First-principles data

According to r²SCAN+rVV10, NiMn2Se5 (Cmcm) has a 3d-projected local density of states at the Fermi level per eV per nickel atom of 0.60, a 3d-projected local density of states at the Fermi level per eV per manganese atom of 0.15 and a 4p-projected local density of states at the Fermi level per eV per selenium atom of 0.29.